DFT results

- Tl2InI3 (space group Cmmm): GGA-PBEsol lattice constant a 5.831 Å, lattice constant b 17.51 Å, lattice constant c 4.125 Å, density 7.131 g/cm³, mean distance to the nearest neighbour 3.568 Å, shortest distance from I to its first shell of neighbours 3.564 Å